First-principles data

Q: What does HSE06 give for NaNpTe2O8 in P-1, No. 2?
A: The computed energy band gap is 2.2 eV.